Computed values

rhombohedral Cl₆PtSr [No. 166], at the lattice parameters of SrPtBr₆ by rVV10 (remark: doubtful) -> harmonic mean of the directional hole effective masses 4.262 m₀